Simulation summary

amorphous InGaZnO_x (In/Ga/Zn molar ratio 10/1/1), O atom (bonded to 3 In; 3.01 Å from the defect) at interstitial H (charge +1; as a hydroxyl; nearest metals In at 2.6 Å, In at 2.6 Å, Zn at 2.7 Å, In at 2.8 Å and In at 3.3 Å) / r2SCAN (remark: not checked against measurements; a learned potential made the glass; without the cell's charged background, about 0.2 eV higher per unit of positive charge; with the core hole its sign may differ) / initial-state chemical shift of the O 1s binding energy from its mean in the defect-free film: 0.06 eV / ΔE_B(O 1s, initial state) with respect to the same site in the defect-free cell: 0.10 eV
amorphous SiO2 bearing 1.4 free OH groups per nm², ligand transfer O* + SiF4 → O-SiF3* + F*, which hands F to a top Si atom (originally bonded to 4 O), 1.45 nm² surface cell / ωB97M-V//r²SCAN+rVV10 with a CCSD(T) cluster correction (remark: not checked against measurements; one patch of a glass that a learned potential made; the site is in a strained three-membered ring; the surface is metastable, as it has a lower form) / binding energy of the reactant on the surface before reaction (negative if bound): -0.48 eV / energy of reaction, separated reactants to product: -1.84 eV
a shorted capacitor of polar (Pca21) Hf0.5Zr0.5O2 (111) between Ru(0001) electrodes, 6 cation planes thick, ordered alloy, hcp Ru strained to fit the film, abrupt single-domain model, polarization counted from cubic fluorite, with Mo in place of the metal of the electrode's first plane at its top interface / RPBE on r²SCAN+rVV10 geometries (remark: not checked against measurements; such voltages were far off in lab checks, mostly with the wrong sign) / internal bias voltage at zero displacement field (top minus bottom electron barrier height): -0.56 V
Pca2₁ Hf0.5Zr0.5O2 with Al on 12.5% and Mo on 6.25% of the cation sites, at zero stress, one Hf13Zr13Al4Mo2O64 SQS realization, spatially uniform switching, roles of polar and spacer layers exchanged / r2SCAN (remark: the same calculation in r2SCAN+rVV10 missed its lab check; another path to the same state is lower; real films switch at far lower fields) / intrinsic E_c from the steepest slope of the path (forward): 4.9 MV/cm / E_c (intrinsic, max. path slope, backward): 8.4 MV/cm
Si(100)-(2×1), with one H on each dimer atom, band of the N-C stretch of CH2 bonded to C and N (mixed with the N-C stretch of CH3 bonded to N; the higher in wavenumber of 2 such; 3 modes per cell) at the reacting site after the step Si-H* + Hf(NEtMe)4 → Si-Hf(NEtMe)3* + HNEtMe, 1.2 nm² cell / r²SCAN+rVV10 (remark: the product may have lower forms) / harmonic wave number of the lowest-energy mode in the band: 1175 cm⁻¹ / harmonic frequency ω of the band's highest-frequency mode: 1194 cm⁻¹
S on the N site of a two-Si-coordinated N dangling bond near the interface of Si3N4 on the polar surfaces of GaN, interface 2, GaN (000-1) (N face)/amorphous Si3N4, d = 2.5 Å into the Si3N4 / HISS (remark: one site in one model; the same calculation in HSE06 missed its lab check) / +2/0 CTL relative to the GaN VBM: 1.78 eV
Pca2₁ HfO2 with Si on 6.25% and Sn on 6.25% of the cation sites, zero stress, single Hf28Si2Sn2O64 SQS, single domain, axis 1 ∥ long axis, axis 3 ∥ P (fluorite reference) / PBEsol (remark: not checked against measurements; the polar phase is strongly distorted) / film piezoelectric modulus d33,f under substrate clamping, along c: -8.55 pm/V
zinc-blende GaP in F-43m, Sb on P's site, neutral / r²SCAN + T-matrix (remark: not checked against measurements) / lowest phonon scattering resonance frequency (sharp or broad) from phase-shift analysis: 2.4 THz
Si40C44H60 model of a-SiC:H at 42 at% H, reaction Si-H + HBr → Si-Br + H2 of one molecule with one Si-H bond, at one 1.49 Å Si–H bond selected for a low product energy, attacked Si coordinated by 1 H and 3 C, leaving H by 1 Si / PBE0-D3(BJ) on r²SCAN+rVV10 geometries (remark: not checked against measurements; the glass is a bond-switching model) / energy of the unreacted molecule adjacent to the bond vs. the isolated molecule and guest-free glass: 0.12 eV
β-Si3N4(10-10) with 4.5 NH2 and 4.5 NH per nm², reaction N-H* + WF6 → N-WF5* + HF (first ligand exchange), 1.32 nm² cell / HSE06-D3(BJ)//r²SCAN+rVV10 / calculated thin-slab band gap including surface states before the reaction: 4.67 eV / E_HOMO − E_vac of the slab before the reaction step: -5.52 eV / E_LUMO of the slab vs. vacuum (before the step): -0.85 eV
Os in P63/mmc, Hf migration by the vacancy mechanism, on Os's site, paired with a vacancy of Os / RPBE on r²SCAN geometries (remark: not checked against measurements) / E_m in the (001) plane: 2.94 eV / upper limit on the migration energy for diffusion in all three dimensions: 3.07 eV / energy of the highest solute–vacancy exchange transition state above the lowest-energy solute–vacancy pair: 1.49 eV / solute–vacancy binding energy (positive = attractive): 0.39 eV
amorphous InGaZnO_x (In/Ga/Zn molar ratio 4/1/1), O atom (neighbours Ga at 1.85 Å (which has 4 O), In at 2.02 Å (5 O), In at 2.09 Å (5 O)), defect-free quenched model 6 in its rearranged, lower-energy state, convolved with a 1 eV broadening function, energy axis calibrated on the observed ZnO peak / LAK with a full core hole on r²SCAN geometries (remark: such values missed their lab check; a learned potential made the glass) / onset energy of the oxygen K-edge NEXAFS spectrum at the 0.25 Mb level: 531.86 eV / E_centroid (O K-edge XAS, 528–548 eV): 538.55 eV / position of the 1st of 3 absorption peaks at the O K edge: 534.4 eV / O K-edge XAS peak position (peak 2 of 3): 537.2 eV / position of the 3rd of 3 oxygen K-edge X-ray absorption peaks: 545.6 eV
a free-standing (0001) film of 6 cation layers cut from hexagonal (P-3m1) La2O3, indexed on a 3.9 × 3.9 × 6.1 Å cell, 2×2 cell, bare, doped with 1 Y for La per 53 Å² cell, dopants in the second cation layer / PBEsol on r²SCAN+rVV10 geometries (remark: not checked against measurements) / solution energy (taking up bixbyite Y2O3 and giving off hexagonal La2O3): 0.201 eV per Y / change in vacuum-level discontinuity on dopant incorporation (surface near the dopants minus remote surface): 0.02 eV
monoclinic gallium sesquioxide, Sr_{Ga} center, charge +2, spin 3/2, on the Ga site with 6 O at a mean 2.00 Å, about Cs symmetry, nucleus: Ga with 4 O at 1.81 to 1.88 Å, 1.88 Å from the atom with the most spin, mean of 2 alike / DD-PBE0 on HSE06 geometries (remark: a lower, rearranged state exists; a state with opposed spins is lower; the ground state is unsure) / C_Q(⁶⁹Ga): 23.0 MHz / spin density integrated over the atom's Voronoi cell: -0.004 electrons
TaSi2 in P6222, V on Ta's site, rich limits set by the pure elements or spontaneous vacancies, ignoring other compounds / optB86b-vdW on r²SCAN geometries (remark: not checked against measurements) / dissolution energy of V from bulk V (Ta-rich): 0.20 eV / dissolution energy of V from bulk V (Si-rich): -1.17 eV
m-zirconium(IV) oxide, Ir_{Zr} center, overall spin moment 1 μB when the defect charge is -4, 0 μB when it is -5 / r2SCAN (remark: it has rearranged away from the named sites; one charge is never the lowest (negative U); such barriers missed their lab check, and real ones can be far lower) / classical thermal barrier for electron capture from the 1D configuration-coordinate model, starting charge state -4: 0.03 eV / ΔE_b for e⁻ capture (Marcus), initial charge state -4: 0.03 eV
monoclinic HfO2(001) slab supported on non-crystalline SiO2, O vacancy with added 2 F (charge 0; 0.1 Å into the amorphous SiO2 from the interface; nearest its centre are F at 1.1 Å, F at 1.4 Å and Si at 2.0 Å) in a stack / PBEsol on HSE06 geometries (remark: atoms' shifts narrowly missed their lab check; one small model of the interface; atoms move off their sites) / defect-induced chemical shift of the oxygen 1s binding energy (initial state, one atom, lower-valued of 2 environments at 3.2 Å from the defect centre): -0.78 eV / defect-induced O 1s core-level binding energy shift (initial-state approximation, single atom at 3.2 Å from the defect centre, higher-valued of 2 groups there): 0.01 eV / defect-induced chemical shift of the oxygen 1s binding energy (initial state, one atom, lower-valued of 2 environments at 3.3 Å from the defect centre): -0.18 eV / defect-induced O 1s core-level binding energy shift (initial-state approximation, single atom at 3.3 Å from the defect centre, higher-valued of 2 groups there): 0.14 eV / initial-state O 1s binding energy shift due to the defect, for a single atom 3.4 Å from the defect centre: -0.15 eV / initial-state O 1s binding energy shift due to the defect, for a single atom 3.5 Å from the defect centre: -0.09 eV
isolated Co adatom on Mo(110) with 25% Ir in the top layer / RPBE (remark: the same calculation in r2SCAN+rVV10 missed its lab check on metal adatoms; the added element's arrangement is assumed) / adatom binding energy relative to the free atom (negative = bound): -3.936 eV
HF2⁻-driven scission of the Ge–O bond of Ge(GeH3)2(OH)–OGeH3, a cluster model of native germanium oxide, in aqueous solution, associative attack at 1 molar etchant, with 3 more water molecules included explicitly / PBE0-D3(BJ)/SMD//B3LYP-D4 (remark: this method missed its lab check) / ΔG_RC relative to isolated reactants (T = 25 °C): 18.8 kJ/mol / Gibbs free energy difference ΔG at 25 °C of transition state 1 (Ge-F formation accompanied by H transfer) with respect to the sum of the isolated reactants: 47.5 kJ/mol / Gibbs free energy of the intermediate (adduct) relative to the separated reactants at 25 °C: 41.9 kJ/mol / product-complex free energy at 25 °C, referenced to the free reactants: 27.3 kJ/mol
zinc-blende ZnS in F-43m, C on Zn's site / r2SCAN / number of unpaired spins in charge state +2: 0.0 / number of unpaired spins in charge state +1: 1 / number of unpaired spins in charge state 0: 0.0 / number of unpaired spins in charge state -1: 1 / number of unpaired spins in charge state -2: 0.0 / local magnetic moment on the C atom in charge state +1, within its PAW sphere: 0.41 μ_B
GaAs (gallium monoarsenide), Se_{As}-O_{As} complex, charge +1, spin 1/2, about Cs symmetry, nucleus: As with 4 Ga at 2.45 to 2.47 Å, 10.24 Å from the atom with the most spin / PBEsol on HSE06 geometries (remark: this charge is never the stable one; rough, as it's sensitive to the k-mesh) / ⁷⁵As NQCC: -10.4 MHz
unsupported 6-cation-layer HfO2 (100) slab cleaved from the antipolar Pbca phase, Miller indices referred to a 10.0 × 5.2 × 5.0 Å cell, 2 NH3 adsorbed per 26 Å² surface cell on each side / r²SCAN on r²SCAN+rVV10 geometries (remark: not checked against measurements; the bare film is only metastable) / energy of adsorption on the initially bare film, per NH3 (negative when energetically favoured): -1.285 eV
θ-TaN(0001) terminated by a full layer of NH at the sites of the next N layer, reaction N-Ta(NMe2)4* + N → N-Ta(NMe2)3(NMeCH2)* + NH (hydrogen abstraction by a radical; following N-H* + Ta(NMe2)5 → N-Ta(NMe2)4* + HNMe2; the grafted Ta is bonded to one N of the surface), 0.89 nm² surface cell / r²SCAN+rVV10 (remark: not checked against measurements; its electronic state is in doubt) / ΔE‡ measured from the infinitely separated reactants: 0.33 eV / ΔE‡_overall, largest rise from any state to a subsequent one, desorption step included: 0.86 eV
amorphous InGaZnO_x (In/Ga/Zn molar ratio 1/4/1), Ga atom (neighbours O at 1.84, 1.86 and 1.86 Å; nearest metal Ga at 2.66 Å; 1.75 Å from the defect) with the most spin in its sphere at an O vacancy with one H 3.0 Å away (charge 0; as a hydroxyl; the missing O was bonded to 1 In and 2 Ga; the metals nearest to the vacant site are Ga at 1.4 Å, In at 1.7 Å, Ga at 1.7 Å, Ga at 3.3 Å and Ga at 3.4 Å) / LAK on r²SCAN geometries (remark: a learned potential made the glass; it may ionize in a larger cell) / integrated s spin density within the atom's PAW sphere: 0.097 electrons / l = 1 projected spin population in the atom's PAW augmentation sphere: 0.077 electrons / atomic d spin population ρ_d within the PAW radius: 0.004 electrons
reaction Si2H6* → 2 SiH3* on Ru/Si-terminated CsCl-type RuSi(110) precovered with 7.2 Cl per nm², surface cell area 0.97 nm² / rev-vdW-DF2 (remark: the surface itself rearranges; the layer rearranges into a higher form than its reference, and a lower one may exist) / d_TS(Si–Si) of the breaking bond: 3.88 Å / TS imaginary mode frequency with a frozen slab (absolute value): 33 cm⁻¹ / net Bader charge on the adsorbate in the activated complex: 0.81 e / zero-point energy correction to the forward activation energy: 0.01 eV
the second transition state in the aqueous oxidation of the Si-Ge bond of SiH2-Ge on an edge of a ten-atom cage cut from silicon and capped with H, as on a (100) face, with Si elsewhere (a cluster model of SiGe) by H2O2, 3 further explicit waters, etchant at 1 mol/L, multistep oxidation; at this point: Ge-O forms, Si-Ge breaks, O-O breaks and 2 H transfers / B3LYP-D4/C-PCM / Si–Ge_LG distance (LG: leaving group): 2.560 Å / absolute value of the imaginary frequency: 383 cm⁻¹
amorphous Ga-Zn oxide (Ga:Zn = 2:1), O atom (bonded to 2 Ga and 1 Zn; 2.93 Å from the defect) at interstitial H (charge -1; as H on metal; nearest metals Ga at 1.5 Å, Ga at 3.3 Å, Zn at 3.3 Å, Ga at 3.3 Å and Ga at 3.4 Å) / HSE06 on r²SCAN geometries (remark: such values missed their lab check; a learned potential made the glass; usually not the lowest form at this charge; includes a lasting rearrangement of the glass) / ¹⁷O quadrupolar coupling constant C_Q: 6.36 MHz
thermal ALD of Ni2Al3 on Al-terminated Ni2Al3(10-11) from Ni(dmap)2, then Al(CH3)3, doses: 10 Pa for 2 s then 100 Pa for 10 s, with 5 s purges, dmap: 1-dimethylamino-2-propoxide / a mean-field microkinetic model on optB88-vdW//rev-vdW-DF2 (worse than guessing on published processes) (remark: this model missed its lab check; growth from the precursor alone may be false; the precursor already loosens a ligand as it lands; the model has no sink for the precursor's carbon, so any that stays limits growth; saturation is unsure, as dense layers rebuild the surface; the cycles deposit an excess of the co-reactant's metal, with solid C favoured; the co-reactant alone keeps depositing its own metal; the precursor alone deposits more if its residues can form a compound) / net per-cycle Al growth at 400 °C: 1.8 atoms/nm² / net per-cycle Ni growth at 400 °C: 0.00 atoms/nm²
alpha-tin(II) oxide, H_{i}-N_{O} complex, charge 0, C1 but nearly Cs symmetry, local vibrational mode: the 3rd highest of 4, a bend or wag of H across its bond to N / r2SCAN / harmonic vibrational frequency: 646 cm⁻¹ / wavenumber ν̃ in the harmonic approximation for ²H on the defect's H site: 582 cm⁻¹ / harmonic wavenumber after ¹⁴N → ¹⁵N isotopic substitution at the defect N atom: 637 cm⁻¹
amorphous GaZnO_x (Ga/Zn = 1/5), H atom (of a hydroxyl; nearest O at 0.969 and 2.77 Å; its O has Ga at 1.93 Å (which has 4 O), Zn at 2.07 Å (4 O), Zn at 2.31 Å (5 O)) at interstitial H (charge +1; as a hydroxyl; nearest metals Ga at 2.5 Å, Zn at 2.6 Å, Zn at 2.9 Å, Zn at 2.9 Å and Zn at 3.0 Å) / r2SCAN (remark: such values missed their lab check, which had only other elements; a learned potential made the glass) / ²H NMR quadrupolar coupling parameter C_Q: 0.294 MHz / quadrupole asymmetry parameter η: 0.04
one Si atom on free-standing single-layer 1H-WS2 with an opposite-face S divacancy of minimal separation, at the TS for diffusion through the layer / r²SCAN+rVV10 (remark: bonds of the sheet break open) / highest harmonic wavenumber of the guest with the sheet frozen: 525 cm⁻¹ / harmonic wavenumber ν̃ of the 2nd highest guest mode (rigid membrane): 524 cm⁻¹ / harmonic wavenumber of the guest with the sheet held still, 3rd highest mode, negative if imaginary: -333 cm⁻¹
oxygen vacancy near the a-SiO2/β-Ga2O3(-201) interface, 0.9 Å into the β-Ga2O3 layer from interface 2, site with 3 gallium neighbours / HSE06 (remark: one site in one model; not converged with the cell's size; this method missed its lab check; includes rebonding) / 1D configuration coordinate offset ΔQ, charge states +2/0: 18.1 amu^½ Å